DFT-r2SCAN predicts that LaScP2(11-20) (No. 166) (11.9 Å thick film) has a vacuum work function of 3.65 eV.
DFT-HSE06 predicts that ordered Ga0.25Al0.75As0.5Sb0.5 (No. 8) has a theoretical electronic band gap of 1.11 eV.
DFT-HSE06 gives Co2NiCu (I-4m2) a net magnetization of 1.20 Bohr magnetons per atom.
PET-OMat-S (machine-learned potential) gives the neutral Pb vacancy in Y5NiPb3 (No. 193) (36-site supercell, all Δμ = 0 relative to the elemental phases) a defect formation energy of 2.44 eV.
DFT-PBEsol gives a neutral H vacancy (9-fold site) in GdH3 (P-3c1) (24-atom cell, Gd-rich) a defect formation energy of 0.09 eV.
rev-vdW-DF2 predicts that In2AlPAs2(10-10) (No. 164) (13.4 Å thick film) has a vacuum work function of 4.61 eV.
DFT-r2SCAN predicts that neutral N on the C site in Zr4CuC2N (No. 166) (cell size N_atoms = 32) has an average outward displacement of the defect's nearest neighbors of -0.007 Å.
HSE06+D3(BJ) predicts that a Nb-for-Mo substitution (site 2 of 2) in TaMo3Se8 (No. 44) (sublattice concentration 1/6) has a D(E) averaged from about 0.4 eV below to about 0.4 eV above EF of 0.343 states/eV per atom.
DFT-HSE06 gives Rb2SrCr2O8 (No. 166) (remark: doubtful) a harmonic average of the effective mass of holes over crystal directions of 2.982 mₑ.
DFT (LDA) predicts that PdNiIn3(10-10) (No. 164) (3.8 Å thick film) has a vacuum work function of 4.22 eV.
DFT-PBEsol gives the (10-10) surface of Sc2Fe3Si (P63/mmc) (4.2 Å film) a mean NN distance of 2.410 Å, a height difference between the highest and lowest nuclei in the film of 3.122 Å and a minimum distance between any two atoms of 2.240 Å.
DFT-r2SCAN predicts that a Ga-for-Si substitution (site 5 of 6) in ordered Sn0.5Si3Ge2.5C (No. 160) (sublattice concentration 1/18) has a substitution energy of 0.24 eV.
DFT-PBEsol gives Ba3La6CoCu2 (No. 162) a volume per atom of 36.0 Å^3/atom.
DFT-r2SCAN predicts that a P-for-N substitution in θ-tantalum nitride (sublattice concentration 1/18) has a D(E) averaged from about 0.4 eV below to about 0.4 eV above EF of 0.044 states/eV per atom.
EAM (force field) gives Fe4CoAl (No. 123) (remark: doubtful: it relaxed to a cell whose proportions differ from the given one's by over 8%) a volume per atom of 12.1 Å^3/atom.
DFT-r2SCAN predicts that the (010) surface of RuPSe (P21/c) (11.8 Å film) has a surface energy per unit area of 1.25 J m⁻².
rVV10 gives the neutral S vacancy (site 5 of 6) in Ta3WS6Te2 (No. 1) (24-site supercell, all Δμ = 0 relative to the elemental phases) a defect formation energy of 3.60 eV.
DFT-r2SCAN predicts that Ru2NiCu(110) (No. 123) (3.6 Å thick film) has a mean NN distance of 2.440 Å, a height difference between the highest and lowest nuclei in the film of 1.775 Å and a minimum distance between any two atoms of 2.384 Å.
r2SCAN+D4 gives the neutral In vacancy (site 1 of 7) in ordered In0.875Ga0.125Te0.375Se0.625 (No. 156) (48-site supercell, all Δμ = 0 relative to the elemental phases) (remark: doubtful: it includes the strain energy of another functional's geometry) a defect formation energy of 3.22 eV.
BEEF-vdW gives Zr substituting for Y in Y2IrNi (Fm-3m) (1 in 16) (remark: doubtful: it includes the strain energy of another functional's geometry) a substitution energy of 0.08 eV.
PET-OMat-S (machine-learned potential) predicts that ZrCo2Ni4 (No. 139) has a lowest optical-branch frequency at the BZ center (negative for an imaginary mode) of 126.0 cm⁻¹.
HISS+SOC predicts that the (110) surface of Rb3CoH6 (Fm-3m) (6.0 Å film) has a valence band maximum below the vacuum level of 4.50 eV.
DFT (LDA) gives a S-for-Cl substitution (site 2 of 3) in TiN3Cl3 (No. 2) (sublattice concentration 1/12) (remark: doubtful) a theoretical widest band gap in the vicinity of the Fermi level of 1.087 eV.
DFT-r2SCAN gives neutral P on the S site in La3P2S (No. 164) (cell size N_atoms = 54) an average outward displacement of the defect's nearest neighbors of -0.032 Å and a largest displacement magnitude among host-lattice atoms of 0.032 Å.
DFT-PBEsol gives a (11-20) film of ScAuIn (about 9 Å thick) a vacuum work function of 4.36 eV.
rVV10 gives L12 Pt3Sn a D(E) averaged from about 0.4 eV below to about 0.4 eV above EF of 0.347 states/eV per atom.
DFT-PBEsol predicts that CmCdO2 (No. 123) (remark: doubtful: the cell and its end members may not have kept one structure) has a ΔE_mix vs. Fm-3m CmO and Fm-3m CdO of 6.704 meV atom⁻¹.
EV93 gives rhombohedral holmium oxyfluoride a net magnetization of 1.33 Bohr magnetons per atom.
HISS predicts that dititanium nitride(10-10) (No. 162) (11.8 Å thick film) has a theoretical electronic band gap of 0.00 eV.
TM gives Sc3PTe(010) (No. 11) (3.9 Å thick film) a D(E) averaged from about 0.2 eV below to about 0.2 eV above EF of 1.005 states/eV per atom.
DFT-HSE06 gives a free-standing 2D crystal of Ta2Te3 a vacuum work function of 4.84 eV.
HSE03 gives a free-standing 2D crystal of ScGeBiTe4 (No. 160) (number of layers: 1) (remark: doubtful) a conduction band minimum below the vacuum level of 4.90 eV.